{"formula": "LuIn3", "sg": "Pm-3m", "case": "on the lattice of NpIn3", "xc": "SevenNet-l3i5 (machine-learned potential)", "longitudinal sound speed in the polycrystalline material [km s⁻¹]": 2.633, "transverse wave speed cT in a polycrystalline solid [km s⁻¹]": 1.067, "θD from elastic constants [K]": 122.9, "measured": "unstrained LuIn3 (AuCu3 type, Pm-3m): Debye temperature 151 K (single crystal, Bloch-Grüneisen fit to resistivity)"}
{"formula": "TiMnFeGa", "sg": "P-43m", "xc": "MACE-MPA-0 (machine-learned potential)", "longitudinal sound speed in the polycrystalline material [km s⁻¹]": 5.710, "transverse wave speed cT in a polycrystalline solid [km s⁻¹]": 3.264, "θD from elastic constants [K]": 459.7}
{"formula": "Ti", "sg": "Fm-3m", "xc": "GFN1-xTB (tight binding)", "longitudinal sound speed in the polycrystalline material [km s⁻¹]": 7.366, "transverse wave speed cT in a polycrystalline solid [km s⁻¹]": 3.769, "θD from elastic constants [K]": 476.7, "measured": "Ti (P63/mmc): longitudinal speed of sound 6100 m/s (typical value), transverse speed of sound 3125 m/s (298 K); Ti (phase not stated): Debye temperature 420 K (low temperature limit)"}
{"formula": "Yb3PbC", "sg": "Pm-3m", "xc": "SevenNet-0 (machine-learned potential)", "remark": "doubtful: the cell is unstable against strain in DFT", "longitudinal sound speed in the polycrystalline material [km s⁻¹]": 2.632, "transverse wave speed cT in a polycrystalline solid [km s⁻¹]": 1.529, "θD from elastic constants [K]": 172.5}
{"formula": "CaLaIn4", "sg": "F-43m", "xc": "MACE-MPA-0 (machine-learned potential)", "longitudinal sound speed in the polycrystalline material [km s⁻¹]": 3.189, "transverse wave speed cT in a polycrystalline solid [km s⁻¹]": 1.770, "θD from elastic constants [K]": 194.0}
{"formula": "TiFePt2", "sg": "I4/mmm", "xc": "r2SCAN meta-GGA", "longitudinal sound speed in the polycrystalline material [km s⁻¹]": 5.052, "transverse wave speed cT in a polycrystalline solid [km s⁻¹]": 2.755, "θD from elastic constants [K]": 375.6}
{"formula": "Nb6MnMg", "sg": "Pm-3", "case": "lattice fixed to that of Nb6MnAl", "xc": "DFT (PBEsol)", "longitudinal sound speed in the polycrystalline material [km s⁻¹]": 5.832, "transverse wave speed cT in a polycrystalline solid [km s⁻¹]": 2.818, "θD from elastic constants [K]": 371.2}
{"formula": "Pd7Sb", "sg": "Fm-3m", "xc": "PET-OMat-S (machine-learned potential)", "longitudinal sound speed in the polycrystalline material [km s⁻¹]": 4.201, "transverse wave speed cT in a polycrystalline solid [km s⁻¹]": 1.830, "θD from elastic constants [K]": 244.7}
{"formula": "Ta2Co3NiSi4", "sg": "C222", "xc": "r2SCAN meta-GGA", "longitudinal sound speed in the polycrystalline material [km s⁻¹]": 6.310, "transverse wave speed cT in a polycrystalline solid [km s⁻¹]": 3.433, "θD from elastic constants [K]": 491.1}
{"formula": "ZnRhTe", "sg": "F-43m", "case": "lattice fixed to that of MnRhTe", "xc": "SevenNet-l3i5 (machine-learned potential)", "longitudinal sound speed in the polycrystalline material [km s⁻¹]": 4.007, "transverse wave speed cT in a polycrystalline solid [km s⁻¹]": 1.656, "θD from elastic constants [K]": 206.9}
{"formula": "Pd5Ni7", "sg": "Cmmm", "case": "lattice fixed to that of Co5Ni7", "xc": "DFT (PBEsol)", "longitudinal sound speed in the polycrystalline material [km s⁻¹]": 7.141, "transverse wave speed cT in a polycrystalline solid [km s⁻¹]": 3.273, "θD from elastic constants [K]": 503.4}
{"formula": "Y2AuMg", "sg": "Fm-3m", "case": "on the lattice of Y2AuZn", "xc": "PET-MAD-S 1.6 (machine-learned potential)", "longitudinal sound speed in the polycrystalline material [km s⁻¹]": 3.972, "transverse wave speed cT in a polycrystalline solid [km s⁻¹]": 1.873, "θD from elastic constants [K]": 221.3}
{"formula": "Al3SiCP2N", "sg": "P1", "xc": "MACE-MPA-0 (machine-learned potential)", "longitudinal sound speed in the polycrystalline material [km s⁻¹]": 8.069, "transverse wave speed cT in a polycrystalline solid [km s⁻¹]": 4.347, "θD from elastic constants [K]": 586.0}
{"formula": "MoPt3", "sg": "Pmmm", "xc": "HSE06 hybrid DFT", "longitudinal sound speed in the polycrystalline material [km s⁻¹]": 5.042, "transverse wave speed cT in a polycrystalline solid [km s⁻¹]": 2.701, "θD from elastic constants [K]": 364.3}
{"formula": "Ag3BiO4", "sg": "P-43m", "xc": "MACE-MPA-0 (machine-learned potential)", "longitudinal sound speed in the polycrystalline material [km s⁻¹]": 3.286, "transverse wave speed cT in a polycrystalline solid [km s⁻¹]": 1.166, "θD from elastic constants [K]": 150.8}
{"formula": "Mn3Si (trimanganese silicide)", "sg": "Pm-3n", "xc": "PET-OMat-S (machine-learned potential)", "longitudinal sound speed in the polycrystalline material [km s⁻¹]": 7.040, "transverse wave speed cT in a polycrystalline solid [km s⁻¹]": 4.090, "θD from elastic constants [K]": 607.8}
{"formula": "RhAl (rhodium aluminide)", "sg": "P213", "case": "lattice fixed to that of PdAl", "xc": "PET-OMAD-S (machine-learned potential)", "longitudinal sound speed in the polycrystalline material [km s⁻¹]": 5.358, "transverse wave speed cT in a polycrystalline solid [km s⁻¹]": 2.647, "θD from elastic constants [K]": 365.0}
{"formula": "cubic caesium tin chloride", "sg": "Pm-3m", "xc": "DFT-LDA", "longitudinal sound speed in the polycrystalline material [km s⁻¹]": 3.553, "transverse wave speed cT in a polycrystalline solid [km s⁻¹]": 1.783, "θD from elastic constants [K]": 186.8}
{"formula": "Ir7Cd", "sg": "Fm-3m", "xc": "SevenNet-0 (machine-learned potential)", "longitudinal sound speed in the polycrystalline material [km s⁻¹]": 4.431, "transverse wave speed cT in a polycrystalline solid [km s⁻¹]": 1.881, "θD from elastic constants [K]": 256.4}
{"formula": "Mn2Ag5Ga", "sg": "Pbam", "xc": "DFT (PBEsol)", "remark": "not the ground state", "longitudinal sound speed in the polycrystalline material [km s⁻¹]": 4.054, "transverse wave speed cT in a polycrystalline solid [km s⁻¹]": 1.858, "θD from elastic constants [K]": 247.2}
{"formula": "BaTiO3 (barium metatitanate)", "sg": "Pm-3m", "case": "under 12 GPa pressure", "xc": "rigid-ion Morse (force field)", "longitudinal sound speed in the polycrystalline material [km s⁻¹]": 7.501, "transverse wave speed cT in a polycrystalline solid [km s⁻¹]": 4.109, "θD from elastic constants [K]": 595.2, "measured": "BaTiO3 (P4mm) at ambient pressure: longitudinal speed of sound 5.47 km/s (thickness mode of piezoelectric plate), transverse speed of sound 3.03 km/s (density 5.5 g/cm3)"}
{"formula": "Hf2ZrCrN4", "sg": "Pmmm", "xc": "DFT (PBEsol)", "longitudinal sound speed in the polycrystalline material [km s⁻¹]": 6.685, "transverse wave speed cT in a polycrystalline solid [km s⁻¹]": 3.841, "θD from elastic constants [K]": 572.8}
{"formula": "MgHf3N4", "sg": "Pm-3m", "xc": "PET-OMat-S (machine-learned potential)", "longitudinal sound speed in the polycrystalline material [km s⁻¹]": 6.433, "transverse wave speed cT in a polycrystalline solid [km s⁻¹]": 3.872, "θD from elastic constants [K]": 566.9}
{"formula": "HfFeRhIn", "sg": "F-43m", "case": "lattice fixed to that of HfFeRhAl", "xc": "MACE-MPA-0 (machine-learned potential)", "longitudinal sound speed in the polycrystalline material [km s⁻¹]": 5.772, "transverse wave speed cT in a polycrystalline solid [km s⁻¹]": 2.840, "θD from elastic constants [K]": 388.9}